With hybrid DFT (HSE06), we obtain for a neutral Hf monovacancy (site 3 of 3) in Ti2Hf3C2N3 (space group Imm2, No. 44) (50-atom supercell, elemental reference states) (remark: doubtful: it includes the strain energy of another functional's geometry) an energy of formation of 4.15 eV.

Calculations on a neutral La monovacancy (site 1 of 2) in PdLa2Sb2 (space group P63mc, No. 186) (40-atom supercell, elemental reference states) with hybrid DFT (HSE06) (remark: doubtful: it includes the strain energy of another functional's geometry) yield an energy of formation of 5.30 eV.